Within r2SCAN, trigonal Ca2MgIn6 (P-3m1, trigonal) is found to have a reflection dip wavelength λ_dip of 720 nm and a reflectivity at the dip wavelength of 66 %.
Within r2SCAN, CrAl4 (I4/m) is found to have a reflection dip wavelength λ_dip of 500 nm and a reflectivity at the dip wavelength of 58 %.
Within r2SCAN, cubic TiNi4Ir (F-43m, cubic) is found to have a reflection dip wavelength λ_dip of 670 nm and a reflectivity at the dip wavelength of 61 %.
Within r2SCAN, rhombohedral Ca4HfNb3N8 (R-3m, rhombohedral) is found to have a reflection dip wavelength λ_dip of 700 nm and a reflectivity at the dip wavelength of 10 %.
monoclinic K3Pb2CeSe6 (C2/m, monoclinic) was studied in r²SCAN+rVV10, where its reflection dip wavelength λ_dip equals 570 nm and its reflectivity at the dip wavelength equals 15 %.
cubic MgZrAg2 (Fm-3m, cubic) was studied in r2SCAN, where its reflection dip wavelength λ_dip equals 690 nm and its reflectivity at the dip wavelength equals 49 %.
Within r2SCAN, cubic SrPt4Si12 (Im-3, cubic) is found to have a reflection dip wavelength λ_dip of 560 nm and a reflectivity at the dip wavelength of 39 %.
Sc3PtN (Pm-3m) was studied in r2SCAN, where its reflection dip wavelength λ_dip equals 670 nm and its reflectivity at the dip wavelength equals 29 %.
Within r2SCAN, cubic BaCa3Ni (Pm-3m, cubic) is found to have a reflection dip wavelength λ_dip of 530 nm and a reflectivity at the dip wavelength of 46 %.
LaYGa3 (Cmcm) was studied in r2SCAN, where its reflection dip wavelength λ_dip equals 560 nm and its reflectivity at the dip wavelength equals 42 %.
tetragonal YScMgRu (P4mm, tetragonal) was studied in r2SCAN, where its reflection dip wavelength λ_dip equals 660 nm and its reflectivity at the dip wavelength equals 53 %.
Within r2SCAN, trigonal LiCaPt2Si2 (P-3m1, trigonal) is found to have a reflection dip wavelength λ_dip of 670 nm and a reflectivity at the dip wavelength of 65 %.
Within r2SCAN, MgRuGa (Amm2) is found to have a reflection dip wavelength λ_dip of 400 nm and a reflectivity at the dip wavelength of 34 %.
Within r²SCAN+rVV10, AgCu2SbTe4 (I-42m) is found to have a reflection dip wavelength λ_dip of 430 nm and a reflectivity at the dip wavelength of 32 %.
Within r2SCAN, Mg4Pt15In (P4/mmm) is found to have a reflection dip wavelength λ_dip of 660 nm and a reflectivity at the dip wavelength of 62 %.
Within r2SCAN, trigonal CaLaPd2Zn2 (P-3m1, trigonal) is found to have a reflection dip wavelength λ_dip of 390 nm and a reflectivity at the dip wavelength of 43 %.
Ag5CuSe4 (Immm) was studied in r2SCAN, where its reflection dip wavelength λ_dip equals 680 nm and its reflectivity at the dip wavelength equals 20 %.
Within r2SCAN, skutterudite PrOs4P12 is found to have a reflection dip wavelength λ_dip of 520 nm and a reflectivity at the dip wavelength of 40 %.
BaYPt2P2 (P-3m1) was studied in r2SCAN, where its reflection dip wavelength λ_dip equals 420 nm and its reflectivity at the dip wavelength equals 22 %.
cubic BaHg4F12 (Im-3m, cubic) was studied in r2SCAN, where its reflection dip wavelength λ_dip equals 530 nm and its reflectivity at the dip wavelength equals 0.0 %.
Within r2SCAN, tetragonal LiY4Se5 (I4/m, tetragonal) is found to have a reflection dip wavelength λ_dip of 510 nm and a reflectivity at the dip wavelength of 5 %.
Within r²SCAN+rVV10, orthorhombic SrMgN (Cmcm, orthorhombic) is found to have a reflection dip wavelength λ_dip of 640 nm and a reflectivity at the dip wavelength of 3 %.
orthorhombic SrLaIn6 (Pmm2, orthorhombic) was studied in r2SCAN, where its reflection dip wavelength λ_dip equals 420 nm and its reflectivity at the dip wavelength equals 61 %.
Within r2SCAN, Zr2MnPd (P4/mmm) is found to have a reflection dip wavelength λ_dip of 400 nm and a reflectivity at the dip wavelength of 41 %.
Within r2SCAN, hexagonal Hf6PdGa2 (P-62m, hexagonal) is found to have a reflection dip wavelength λ_dip of 600 nm and a reflectivity at the dip wavelength of 50 %.
Within r2SCAN, hexagonal Ba2Ga3Si (P-6m2, hexagonal) is found to have a reflection dip wavelength λ_dip of 650 nm and a reflectivity at the dip wavelength of 33 %.
Within r2SCAN, orthorhombic Mn2Pd3In (Cmmm, orthorhombic) is found to have a reflection dip wavelength λ_dip of 700 nm and a reflectivity at the dip wavelength of 55 %.
cubic Y6Mg23Au (Fm-3m, cubic) was studied in r2SCAN, where its reflection dip wavelength λ_dip equals 690 nm and its reflectivity at the dip wavelength equals 64 %.
Within r2SCAN, tetragonal IrPdP (P4/nmm, tetragonal) is found to have a reflection dip wavelength λ_dip of 520 nm and a reflectivity at the dip wavelength of 45 %.
Within r2SCAN, Ca2InSi (P21/m) is found to have a reflection dip wavelength λ_dip of 520 nm and a reflectivity at the dip wavelength of 42 %.
HfZr2Cu4Si4 (Immm) was studied in r2SCAN, where its reflection dip wavelength λ_dip equals 740 nm and its reflectivity at the dip wavelength equals 46 %.
Within r²SCAN+rVV10, ReOF3 (P42/mnm) is found to have a reflection dip wavelength λ_dip of 470 nm and a reflectivity at the dip wavelength of 13 %.